DFT results

Formula & System & Method & Remark & k_t^2 [%] \\
\hline
Ca and Si co-doped wurtzite AlN (25% and 25% of cation sites, respectively) & stress-free, one quasi-random Al24Ca12Si12N48 cell & r2SCAN+rVV10 & this method missed its lab check; functionals disagree widely & 3.3 \\